compound; space group; case; functional; specific surface energy [J/m2]
Ni4PdCo(11-20) slab; P3m1, No. 156; 7.6 Å slab; EAM (force field); 1.88